DFT results

Q: What does RPBE//r2SCAN+rVV10 give for the reaction O-H* + ZnEt2 → O-ZnEt* + C2H6 (first ligand exchange) on GaN(0001), with OH on three in four of the top Ga atoms and H2O on the rest (1.05 nm² cell) (remark: not checked against measurements; the polar slab has an unscreened field)?
A: The adsorption energy before reaction (negative if bound) is 0.74 eV.